DFT results

According to DFT (r2SCAN), Ta2Hf2N3 (space group R-3m) (without spin polarization) has a bulk modulus B0 of 286 GPa.
According to DFT-PBE, CsScO2 (space group P63mc) has a calculated energy gap of 2.74 eV.